First-principles data

According to PBE0-D3(BJ)/SMD//B3LYP-D4, hydrolysis of the Si–O bond in the SiO2 cluster model Si(OSiH3)2Cl-OSiH3 by H2O in aqueous solution (associative mechanism, in pure water, 3 extra water molecules treated explicitly) (remark: this method missed its lab check) has a Gibbs free energy barrier at 25 °C (largest rise from the reactants or any preceding minimum) of 64.5 kJ mol⁻¹ and a log10(k_Eyring/s⁻¹) per bond at 25 °C in pure water of 1.5. At the RPBE ΔSCF on r2SCAN+rVV10 geometries level, a Cl atom (bonded to Mo) of intact adsorbed MoCl5 on pristine NiSi(010) in the Pnma setting with b as the smallest lattice parameter (at a coverage of 0.89/nm²) (remark: its lab check passed, but had no case like this; the thin slab distorts; the surface is metastable, as it has a lower form; partly dissociated, with a bond stretched by over 18%; at best metastable, as a reacted form is lower; a charge-transfer final state, so the main line may lie higher) shows a Cl 2p3/2 binding energy (referenced to the Fermi level, calibrated to one measured line) of 197.64 eV. At the CCSD(T)//PBE0-D3(BJ) level, the gas-phase reaction SiEt4 → SiHEt3 + C2H4 (remark: not checked against measurements) shows a ΔH_rxn at 298 K of 125.2 kJ mol⁻¹. At the PBEsol at r2SCAN's lattice level, Zr on Hf's site next to interstitial N in monoclinic HfO2 (P21/c) (charge +1, C1 symmetry) shows a mean separation of the defect's nitrogen atom from 2 neighbouring oxygen atoms of 1.476 Å. According to rev-vdW-DF2//r2SCAN+rVV10, the reaction O-[C3H9Si]* + MoO2Cl2 → O-MoOCl2(O[C3H9Si])* at a full inhibitor layer of (dimethylamino)trimethylsilane (bound by SiMe3(NMe2) + H* → SiC3H9* + C2H7N; 2.7 per nm²), less one molecule per cell, on amorphous MoO3 with 4.1 OH/nm² (model of the native oxide on Mo) (supercell area of 1.46 nm²) (remark: not checked against measurements; from a constrained structure, not a true saddle; one patch of a glass that a learned potential made) has a transition-state energy relative to the separated reactants of 1.53 eV and an ETS − EIS, with the adsorbed state as initial state (IS) of 2.27 eV. According to B3LYP-D4/C-PCM, the breaking of the silicon–silicon bond in Si(SiH3)F2-SiH3 (a molecular model of silicon) by the F⁻ anion with the NH4⁺ cation in water (microsolvated by 3 additional H2O, c(preassociated etchant) = 1 mol/L, associative path) (remark: this method missed its lab check) has a free energy rise between the two structures that determine the ωB97M-V barrier (25 °C) of 80.2 kJ mol⁻¹. According to detailed balance with unit sticking on rev-vdW-DF2, SiClF3 adsorbate on the silicon-terminated (112) face of tetragonal-phase MoSi2 (remark: this method missed its lab check on binding energies) has a log10(kd/s⁻¹) for desorption at 200 °C of 13.2, a log10(kd/s⁻¹) for desorption at 300 °C of 13.5 and a log10(kd/s⁻¹) for desorption at 400 °C of 13.7. According to r2SCAN molecular dynamics, the recoil ejection of SiCl from the surface of H-terminated Si(100)-(2×1) (initially one H per dimer atom) with 3.4 H atoms per nm² replaced by Cl (recoil: 10.13 eV to whole SiCl, direction: outward normal, Si-Si bonds to surface: 3, depth of group's Si below highest atom: 1.96 Å, cell: 1.18 nm², temperature: 0 K, one trajectory) has a kinetic energy of SiCl along the surface normal at t = 111.6 fs of 1.04 eV and a kinetic energy of SiCl along the surface normal at t = 140.2 fs of 0.81 eV. According to r2SCAN + T-matrix and Boltzmann transport, Al on the Ga site (Al_{Ga}) in rhombohedral ZnInGaO4 (No. 160) (ordered model, charge q = 0, n_def = 1×10²⁰ cm⁻³) (remark: this method missed its lab check; the real, disordered material conducts heat much less well) has an average phonon-defect relaxation rate 1/τ at 0.5 THz, mass mismatch only of 0.0021 ns⁻¹, an average phonon-defect relaxation rate 1/τ at 1 THz, mass mismatch only of 0.032 ns⁻¹, an average phonon-defect relaxation rate 1/τ at 1.5 THz, mass mismatch only of 0.16 ns⁻¹, an average phonon-defect relaxation rate 1/τ at 2 THz, mass mismatch only of 0.46 ns⁻¹, an average phonon-defect relaxation rate 1/τ at 3 THz, mass mismatch only of 0.82 ns⁻¹ and an average phonon-defect relaxation rate 1/τ at 4 THz, mass mismatch only of 2.8 ns⁻¹. According to transition-state theory on ωB97M-V//r2SCAN+rVV10, the reaction [C2H3O2]* + HfCpCl3 → Cl* + [C2H3O2]Hf(C5H5)Cl2 (HfCpCl3 = trichloro(cyclopentadienyl)hafnium) at a full inhibitor layer of acetic acid (bound by AcOH + NH2* → C2H3O2* + NH3; 4.3 per nm²) on a-Si3N4 with 4.3 NH2/nm² and 4.3 NH/nm² (A = 1.16 nm², P = 10 Pa) (remark: not checked against measurements; from a constrained structure, not a true saddle; its edge-sharing tetrahedra may be unusually reactive; one patch of a glass that a learned potential made; the slab has a lower form; the true top may be higher; with estimated vibrations) has a base-10 logarithm of the per-site net rate in s⁻¹ at 150 °C, assuming no competing reactions of -6.8, a base-10 logarithm of the per-site net rate in s⁻¹ at 250 °C, assuming no competing reactions of -6.2 and a base-10 logarithm of the per-site net rate in s⁻¹ at 350 °C, assuming no competing reactions of -5.8. According to ωB97X-D3(BJ), gaseous InMe2(NMe3) (name: dimethyl(trimethylamine)indium) has a zero-point vibrational energy (ZPVE) of 5.275 eV. According to PBE0-D3(BJ)//ωB97X-D3(BJ), the gas-phase dissociative ionization e⁻ + CHClBr → CHCl⁺ + Br + 2 e⁻ (remark: not checked against measurements) has a 0 K thermochemical limit for the reaction of 12.25 eV. At the DFT-PBEsol level, rutile-type TiO2 ((001) film at 25% of the full misfit strain on WO2, space group I-4, ideal rutile axes with a ≤ b, single domain, T = 0 K, constant strain) (remark: the same calculation in r2SCAN+rVV10 missed its lab check; undoped rutile TiO2 comes out much too soft) shows an average total (electronic + ionic) dielectric constant of 227, a static relative permittivity along the film normal of 381, a static dielectric tensor component εaa of 149, a static relative permittivity along the b axis of 149 and a total (ionic + electronic) dielectric constant in the c direction of 381. According to transition-state theory on rev-vdW-DF2//r2SCAN+rVV10, the reaction OH* + OctSH → C8H17S* + H2O (OctSH = 1-octanethiol) on a-SiO2 (4.1 OH/nm²) (A = 2.90 nm², P = 10 Pa) (remark: this method missed its lab check on sticking probabilities; one patch of a glass that a learned potential made; the slab has a lower form) has a base-10 logarithm of the per-site net rate in s⁻¹ at 150 °C, assuming no competing reactions of -11.3, a base-10 logarithm of the per-site net rate in s⁻¹ at 250 °C, assuming no competing reactions of -9.8, a base-10 logarithm of the per-site net rate in s⁻¹ at 350 °C, assuming no competing reactions of -8.7 and a base-10 logarithm of the per-site net rate in s⁻¹ at 450 °C, assuming no competing reactions of -8.0. According to HSE06 on r2SCAN+rVV10 geometries, monoclinic (P21/c) ZrO2 with Mg on 6.25% of the cation sites and compensating vacancies on 3.12% of the O sites (clamped to the polar phase's (001) plane at +2% biaxial strain, in its own lowest orientation, one quasi-random Zr30Mg2O62 cell) (remark: not checked against measurements) has a calculated bandgap energy (counting any defect levels) of 5.17 eV. At the PBE0-D3(BJ)//ωB97X-D3(BJ) level, the gas-phase dissociative electron attachment e⁻ + Mo(NtBu)2(OH) → Mo(NtBu)2 + OH⁻ (remark: not checked against measurements; a ground state's spin is unsure) shows a 0 K thermochemical limit for the reaction of 3.14 eV. At the rev-vdW-DF2 level, 1,3-cyclohexadiene adsorbed on Ir(211) (chd: 1,3-cyclohexadiene) (remark: this method missed its lab check) shows a binding energy to the surface (negative if bound) of -3.42 eV and a formation energy relative to CH4(g) and H2(g) of 3.13 eV. At the DFT-r2SCAN level, an O atom (bonded to 1 In and 3 Zn; 3.17 Å from the defect) at interstitial H (charge -1; as a hydroxyl; nearest metals Zn at 2.4 Å, Zn at 2.5 Å, Zn at 2.6 Å, In at 2.8 Å and Zn at 3.1 Å) in amorphous In-Ga-Zn-O (In:Ga:Zn = 1:1:2) (remark: such values missed their lab check; a learned potential made the glass; it may ionize in a larger cell; metals trap two of the electrons, and in HSE06 such forms are almost never as stable as charge +1) shows a ¹⁷O quadrupole coupling C_Q (eQV_zz/h) of -2.34 MHz and a η (EFG) of 0.28. At the ωB97M-V//ωB97X-D3(BJ) level, gaseous InMe(NSi2H6) (name: (disilylamido)(methyl)indium) (remark: not checked against measurements) shows an adiabatic ionization energy of 6.32 eV. According to CCSD(T)//ωB97X-D3(BJ), the dissociative attachment process e + CClI3 → I⁻ + CClI2 in the gas phase (remark: not checked against measurements) has a 0 K thermochemical limit for the reaction of -1.36 eV. According to RPBE//r2SCAN+rVV10, the reaction OH* + Hacac → acac* + H2O (Hacac = acetylacetone (enol)) on TiN(111), with a full layer of O in the places of the next N, and H on one O in three (0.93 nm² cell) (remark: r2SCAN+rVV10 missed its lab check on barriers; a higher saddle may lie on the way) has an ETS − EIS, with the adsorbed state as initial state (IS) of 3.14 eV and a transition-state energy relative to the separated reactants of 3.18 eV. At the HSE06 on r2SCAN geometries level, an O atom (bonded to 3 In; 2.77 Å from the defect) at an O vacancy holding one H (charge -1; as H on metal; the missing O was bonded to 3 In; nearest metals In at 2.1 Å, In at 2.2 Å, In at 2.4 Å, Ga at 2.9 Å and In at 3.5 Å) in amorphous In-Ga-Zn oxide (In:Ga:Zn = 10:1:1) (remark: such values missed their lab check; a learned potential made the glass; it may ionize in a larger cell; metals trap two of the electrons, and in HSE06 such forms are almost never as stable as charge +1; includes a lasting rearrangement of the glass) shows a ¹⁷O quadrupole coupling C_Q (eQV_zz/h) of 5.67 MHz. According to r2SCAN-D4//ωB97X-D3(BJ), gas-phase negative ion formation via e⁻ + FeOCl2 → FeCl2⁻ + O (remark: not checked against measurements) has a 0 K thermochemical limit for the reaction of 1.17 eV. At the PBE0-D3(BJ) on a saddle from the learned potential OrbMol-v2 level, the vapor-phase conversion of MoCl4 into Mo(NH2)2Cl4 via N2H4 oxidative addition (remark: not checked against measurements; DFT didn't confirm this saddle) shows a ΔEel(separated reactants → TS) for step 2 of 2 on the singlet potential energy surface of 62.9 kJ mol⁻¹. At the HSE06 (relaxed in HSE06) level, an O vacancy holding one H in amorphous In-Ga-Zn oxide (In:Ga:Zn = 5:1:3) (mean over sites) (remark: a learned potential made the glass; not checked against measurements; the RPA puts such levels lower in energy; leaves out sites that trap nothing, so probably too deep for the whole film; some of its traps are shallow in r2SCAN, and may ionise in a larger cell) shows a trap depth Ec − Et (+/−) of -0.93 eV and a +1/-1 defect level depth below the conduction band edge (positive = below EC), after any hop to a lower-energy site in each charge state of -1.20 eV. According to DFT-r2SCAN, an O atom (bonded to 1 In and 3 Zn; 2.84 Å from the defect) at an O vacancy (charge 0; the missing O was bonded to 1 In and 3 Zn; nearest metals In at 1.9 Å, Zn at 2.0 Å, Zn at 2.5 Å, Zn at 2.6 Å and Zn at 3.3 Å) in amorphous In-Zn-O with In:Zn = 1:2 (remark: not checked against measurements; a learned potential made the glass; the structure isn't a minimum in HSE06; includes a lasting rearrangement of the glass; with the core hole its sign may differ) has an initial-state oxygen 1s core-electron binding energy minus its mean value in the film without defects of 0.41 eV and an O 1s BE shift (initial state only, same atom, defective minus pristine) of 0.06 eV. At the r2SCAN + spin-orbit coupling level, RuB2 (Pmmn) (r2SCAN structure, axes a < c < b) shows a G/A (ballistic) across (111) of 0.357 ×10¹⁵ S/m². At the HSE06-D3(BJ)//r2SCAN+rVV10 level, the reaction PH3(g) → PH2* + H* (dissociative adsorption) at the two atoms of one dimer (bare Si and bare Si) on clean Si(001)-2×1 with one Sn atom at the nearest top-layer site of the same type, not bonded to the site (surface supercell of 2.36 nm²) (remark: not checked against measurements) shows an energy of reaction, from isolated reactants to product of -2.38 eV. According to r2SCAN+rVV10, the removal of one surface atom as GaCl3(g) on GaN(0001) with 75% of the surface Ga atoms terminated by OH and 25% by H2O, after adsorption of 5.7 HCl/nm² (cell area 1.05 nm²) (remark: not checked against measurements; a rebuilt layer, which a real surface needn't reach; an upper bound; the polar slab has an unscreened field; the starting surface has a lower form) has an energy required for removal at the least strongly held site found, any ligands being taken from the surface of 3.31 eV. According to DFT-r2SCAN, B at the Mo/TiN coincidence phase boundary, (110) plane of Mo against the N-terminated (111) plane of TiN (solute coverage 1 atom per 0.98 nm², 14:13 coincidence cell, 0.8° rotation, TiN strained 0.2% and -2.7%) (remark: not checked against measurements; an idealized interface, with no sites tried inside the TiN; the fracture surfaces are metastable) has a surface segregation energy of an interstitial solute from bulk Mo onto the TiN fracture surface (< 0 when bound) of -4.05 eV. At the RPBE + harmonic transition-state theory on rescaled r2SCAN geometries and vibrations level, an added oxygen atom in amorphous W2N (averaged over cells, tunneling neglected) (remark: not checked against measurements; a cell of the glass isn't fully settled; one hop may have a higher saddle; for H in metallic glasses such barriers are mostly above the measured ones; a learned potential made the glass; may be off by several orders of magnitude) shows a decimal logarithm of diffusivity D in m²·s⁻¹ at T = 25 °C of -47.0, a decimal logarithm of diffusivity D in m²·s⁻¹ at T = 100 °C of -38.9 and a decimal logarithm of diffusivity D in m²·s⁻¹ at T = 400 °C of -24.5. At the B3LYP-D4/C-PCM level, the fourth transition state in the aqueous cleavage of the Si-O bond of SiF3-OSi(OH)3 (a cluster model of SiO2) by NH3 (3 further explicit waters, etchant at 1 mol/L, associative path; at this point: H transfer) shows a Si–O distance to the leaving group of 1.854 Å and a magnitude of the imaginary wavenumber of 580 1/cm.